DFT results

Ni3Pd3Pt2 (R3m), ferromagnetic (11-20) sheets with alternating magnetization by DFT-PBEsol -> net moment 0.0 μB/atom
NdZnAl (P-62m) by DFT-PBEsol -> net moment 1.3 μB/atom